According to PBE, NaLiCl2 in P4/mmm has an E_f of -1.82 eV atom⁻¹.
At the PBE level, Mn3HgSTe3 in P3m1 (remark: doubtful: it includes the strain energy of another functional's geometry) shows an E_f of -0.33 eV atom⁻¹.
At the PBE level, Pb₂Cr₃Mo₃ in R32, no. 155 (remark: doubtful: it includes the strain energy of another functional's geometry) shows an E_f of 0.56 eV atom⁻¹.
According to PBEsol, ScPb₂SbO₆ in Amm2, no. 38 has an E_f of -1.85 eV atom⁻¹.
According to PBE, Ga₂In₂SbAs₃ in R3m, no. 160 has an E_f of -0.20 eV atom⁻¹.
At the LDA level, AlGaInSb₃ in Cm, no. 8 (starting from monoclinic Cm structure 1) shows an E_f of -0.14 eV atom⁻¹.
According to PBEsol, MoTiSr₂Te₆ in P3̄m1, no. 164 has an E_f of -0.72 eV atom⁻¹.
At the r2SCAN level, WS₃ in Pm3̄m, no. 221 (remark: doubtful: it includes the strain energy of another functional's geometry) shows an E_f of -0.01 eV atom⁻¹.
According to MACE-MPA-0 (machine-learned potential), HfSn₂GeN₄ in Cm, no. 8 has an E_f of -0.32 eV atom⁻¹.
According to vdW-DF-cx, VTiCl₆ in P3̄1m, no. 162 (remark: doubtful: it includes the strain energy of another functional's geometry) has an E_f of -1.75 eV atom⁻¹.
According to PBE, Ti₄TeSe₃ in P6̄m2, no. 187 has an E_f of -0.96 eV atom⁻¹.
At the r2SCAN+rVV10 level, CuTa in R3̄m, no. 166 (remark: doubtful: it includes the strain energy of another functional's geometry) shows an E_f of 0.33 eV atom⁻¹.
At the PBE level, Ga₂MgC₂ in P6̄m2, no. 187 shows an E_f of 0.80 eV atom⁻¹.
According to PBEsol, Ba3Zr2HfO9 in P4/mmm has an E_f of -3.46 eV atom⁻¹.
At the PBE level, Cu₅Pt in C2/m, no. 12 (remark: doubtful: it includes the strain energy of another functional's geometry) shows an E_f of -0.05 eV atom⁻¹.
According to PBEsol, Y6ScGaN8 in C2/m has an E_f of -1.63 eV atom⁻¹.